SiGe5Sb8 (Pm, No. 6) / PBE / mean distance from the Sb site to its 3 nearest neighbours 2.739 Å